Computed values

At the r²SCAN level, the P<sub>S</sub> defect (site 1 of 3) in Cu<sub>2</sub>SnS<sub>3</sub> (dicopper tin trisulfide) [Cc] (16.7% P substitution) shows a length of lattice vector a of 6.637 Å, a b-axis lattice constant of 11.46 Å, a c-axis length of 6.666 Å, a mean distance between the dopant and its 4 nearest neighbours of 2.362 Å and a relative change in volume per atom of -0.408 %.
According to LDA, the Al<sub>Si</sub> defect in Zr<sub>5</sub>C<sub>3</sub>Si<sub>2</sub> [C2/m] (on 1 of 6 sublattice sites) has a length of lattice vector a of 5.680 Å, a b-axis lattice constant of 3.280 Å, a c-axis length of 16.30 Å, a mean distance between the dopant and its 6 nearest neighbours of 2.882 Å and a relative change in volume per atom of 0.881 %.
At the r2SCAN+D3(BJ) level, HfSnSe2Te2 [Pm] shows a length of lattice vector a of 6.616 Å, a b-axis lattice constant of 3.830 Å, a c-axis length of 6.985 Å, a density ρ of 6.664 g/cc, a mean nearest-neighbour distance of 2.732 Å and an angle β between the conventional lattice vectors a and c of 90.53 deg.
At the PBEsol level, a two-dimensional crystal of TaMoSe<sub>4</sub> shows a length of lattice vector a of 3.348 Å, a b-axis lattice constant of 5.812 Å, a mean nearest-neighbour distance of 2.541 Å, a thickness between the outermost atoms of 3.338 Å and a mean interatomic distance between tantalum and its 6 nearest neighbouring atoms of 2.564 Å.
At the PBE level, α-iron shows a length of lattice vector a of 2.829 Å, a density ρ of 8.194 g/cc, a mean nearest-neighbour distance of 2.450 Å and a shortest nearest-neighbor distance of 2.450 Å. In experiments on Fe (Im-3m), a = 2.87 Å (298 K) and the density is 7800 kg/m³ (purified).
At the PBE level, the H<sub>O</sub> defect (site 6 of 6) in TaNbO<sub>5</sub> [P2/m] (5% H substitution) shows a length of lattice vector a of 5.803 Å, a b-axis lattice constant of 3.602 Å, a c-axis length of 11.93 Å, a mean distance between the dopant and its 2 nearest neighbours of 2.013 Å and a relative change in volume per atom of -0.249 %.
At the rVV10 level, WTi<sub>3</sub>Te<sub>8</sub> [P-6m2] shows a length of lattice vector a of 3.759 Å and a c-axis length of 27.42 Å.
At the PBEsol level, the B<sub>C</sub> defect in Nb<sub>2</sub>CAs MAX phase (on 1 of 8 sublattice sites) shows a length of lattice vector a of 3.308 Å, a c-axis length of 11.89 Å, a mean distance between the dopant and its 6 nearest neighbours of 2.255 Å and a relative change in volume per atom of 0.455 %.